Computed values

Crystal  System  Functional  Remark  Initial-state O 1s binding-energy shift (relative to its element's mean in the defect-free film) [eV]  Initial-state O 1s binding-energy shift (relative to the same atom without the defect) [eV]
InGaZnO₄ in a low-density amorphous state at 5.24 g/cm³  O atom (bonded to 1 In, 1 Ga and 1 Zn; 3.97 Å from the defect) at interstitial H (charge -1; as a hydroxyl; nearest metals Zn at 2.5 Å, In at 2.7 Å, Zn at 2.7 Å, Ga at 3.0 Å and Zn at 3.2 Å)  DFT (r2SCAN)  not checked against measurements; a learned potential made the glass; metals trap two of the electrons, and in HSE06 such forms are almost never as stable as charge +1; includes a lasting rearrangement of the glass; without the cell's charged background, about 0.2 eV higher per unit of positive charge; with the core hole its sign may differ  0.09  0.12